| crystal | space group | system | method | remark | net magnetic moment [μB/atom] |
|---|---|---|---|---|---|
| Ta2Co6B | Fm-3m | (111) surface, 4.2 Å film | PBEsol | - | 0.3 |
| hafnium zirconium cobalt silicide (HfZrCoSi2) | I-4m2, No. 119 | - | N12 | - | 0.2 |
| intermetallic Co2Pt3NiCu2 | P-1, No. 2 | - | PBEsol | - | 0.6 |
| CrFeCoGa | F-43m | (110) surface, 8.0 Å film | HISS | - | 1.5 |
| intermetallic Co3PtNi3 | P63/m, No. 176 | - | PBEsol | - | 1.1 |
| YbVO4 (ytterbium orthovanadate) | I41/amd, No. 141 | (110) surface, 9.9 Å thick | PBEsol | doubtful | 0.2 |
| Ta5Mn4Rh | P4/mmm | (101) surface, 11.8 Å film | r2SCAN+rVV10 | - | 0.4 |
| Ti7Fe6 | R-3m | - | PBEsol | - | 0.4 |
| scandium chromium arsenide (ScCrAs2) | R-3m, No. 166 | (11-20) surface, 5.6 Å thick | LDA | - | 0.7 |
| intermetallic ScZrRuFe(110) surface | F-43m, No. 216 | 11.1 Å thick | PBEsol | - | 0.2 |
| intermetallic NiAgCu4(10-10) surface | P-3m1, No. 164 | 9.0 Å thick | HSE06 | - | 0.1 |
| CoCu3Al4 | P4/mmm | (110) surface, 6.2 Å film | r2SCAN | - | 0.1 |
| rock-salt plutonium monotelluride(110) surface | - | 6.5 Å thick | r2SCAN | - | 3.0 |
| scandium manganese germanide (ScMnGe) | P4/nmm, No. 129 | (001) surface, 20.2 Å thick | PBEsol | - | 0.7 |
| lithium chromium selenide (LiCrSe2) | R-3m, No. 166 | (11-20) surface, 11.0 Å thick | PBEsol+U+SOC | - | 0.8 |
| cobalt manganese sulfide (CoMnS3) | P21/m, No. 11 | (010) surface, 6.5 Å thick | LDA | doubtful | 0.1 |
| intermetallic CoCu8 | Immm, No. 71 | - | r2SCAN | - | 0.2 |
| LiUN2 | I41/amd | (001) surface, 8.3 Å film | r2SCAN | - | 0.2 |
| lanthanum cobalt platinum oxide (La2CoPtO6) | P21/c, No. 14 | (010) surface, 8.7 Å thick | PBEsol | - | 0.4 |
| strontium manganese silicide (SrMnSi) | P4/nmm, No. 129 | (100) surface, 5.9 Å thick | PBEsol | - | 0.6 |
| Fe8Pt | I4/mmm | - | r2SCAN | - | 2.5 |
| intermetallic IrCu3Al6 | - | (11-20)-cut slab, about 8 Å thick, with cobalt in place of the outermost aluminum | LDA | - | 0.4 |
| MnB4 (manganese tetraboride) | Pnnm, No. 58 | (010) surface, 16.0 Å thick | r2SCAN | doubtful | 0.2 |
| barium rhodium bismuth oxide (BaRhBiO6) | P312, No. 149 | - | HSE06 | - | 0.2 |